{"formula": "Pd2Si", "sg": "P-62m, hexagonal", "case": "diffusion of interstitial rhenium", "xc": "RPBE on r²SCAN geometries", "Re magnetic moment at the saddle point [μ_B]": 0.86}